Bi2Sb4O8BrCl [I4/mmm], at the lattice parameters of In2Sb4O8BrCl by GW (G0W0 from HSE06) => calculated band gap 2.01 eV
TiMgSi2O7 [C2] by rigid-ion Morse (force field) => V/N 10.9 Å^3/atom
Lu2N [P63mc] by PBEsol => DOS near EF (about ±0.2 eV) 0.716 states/eV per atom
InHgSbSe [R3m] by SevenNet-l3i5 (machine-learned potential) => C44 12.16 GPa, νH 0.351, longitudinal wave speed cL in a polycrystal 2.994 km s⁻¹, transverse wave speed cT in a polycrystalline solid 1.433 km s⁻¹, θD from elastic constants 148.1 K
Ni2PdRhGe2 [P4mm], ε_[100] = +0.75%, uniaxial by LAK => DOS near EF (about ±0.2 eV) 0.382 states/eV per atom
In5SrO8 [F-43m] by LAK => DOS near EF (about ±0.4 eV) 0.091 states/eV per atom
IrLaMgGe2 [I-4m2] by HSEsol => V/N 19.1 Å^3/atom
BiYO4 [I41/amd], at the lattice parameters of YVO4 by mBJ => hole effective mass (harmonic mean over directions) 0.637 mₑ
Bi2SrS4 [R-3m], at the lattice parameters of CaBi2S4 by LDA => G_Hill 35.74 GPa, VRH Young's modulus 92.26 GPa, C11 125.4 GPa, C12 42.26 GPa, C13 57.48 GPa
PtCoTi2Si2 [R3m] by PBEsol => V/N 15.6 Å^3/atom
Ga6NP5 [P3m1] by GFN1-xTB (tight binding) => V/N 21.0 Å^3/atom
C30H12O4 [P-1], P = 6 GPa by r²SCAN+rVV10 => hole effective mass (harmonic mean over directions) 0.993 mₑ
IrNbSi [P-62m] by PBEsol+SOC => DOS near EF (about ±0.2 eV) 0.748 states/eV per atom
SnHf2S4Se2 [P3m1], P = 2 GPa by HSE06+D3 => calculated lowest direct band-gap energy E_dir 2.030 eV, hole effective mass (harmonic mean over directions) 0.329 mₑ
InAl4P2Sb3 [Imm2], ε_[001] = +1.5%, uniaxial by vdW-DF2 => V/N 29.0 Å^3/atom
BaZnPbGa2 [Imm2] by PET-OMAD-S (machine-learned potential) => V/N 24.4 Å^3/atom
Zn3Li4 [I4/mmm] by PBEsol => lowest q = 0 optical phonon frequency ν_opt (minus sign if imaginary) 55.48 cm-1
TlZn7Ba2 [P-4m2] by r2SCAN => crystal density 6.741 g/cm³, mean nearest-neighbour distance 2.830 angstrom, unit-cell parameter a 4.593 angstrom, lattice parameter c 10.94 angstrom, mean distance d_avg of the 4 nearest atoms from the Tl site 2.778 angstrom
InIrY [C2/m] by vdW-DF-cx (remark: doubtful: it includes the strain energy of another functional's geometry) => ΔHf -0.57 eV/atom
TaI3Br [C2/m] by SevenNet-0+D3(BJ) (machine-learned potential) => G_Hill 9.26 GPa, VRH Young's modulus 23.93 GPa, νH 0.292
ZnAg2SiSe2Te2 [C2], ε_[100] = -2%, uniaxial by PET-MAD-S 1.6 (machine-learned potential) => ΔE vs. the undeformed cell 1.451 meV per atom, uniaxial stress (tension positive) -0.861 GPa
NiCr [Pm-3m] by r²SCAN-L => net magnetic moment μ 0.00 Bohr magnetons per atom
In4BP5 [I-4m2] by PBEsol => C33 122.4 GPa, C44 42.34 GPa, νH 0.302, HV (empirical estimate) 5.233 GPa, longitudinal wave speed cL in a polycrystal 5.112 km s⁻¹, transverse wave speed cT in a polycrystalline solid 2.721 km s⁻¹
C17H15NO4 [P1], -1% biaxial strain in the (001) plane by rVV10 => ΔE vs. the undeformed cell 0.042 meV per atom, mean in-plane stress (negative in compression) -0.124 GPa